Formula, Space group, Functional, Remark, Energy of mixing from SrB2PbS6 and SrB2SnS6 in the R-3 structure [meV/atom]
Sr2B4SnPbS12, P-1, PBEsol+D3(BJ), doubtful: it includes the strain energy of another functional's geometry, -4.180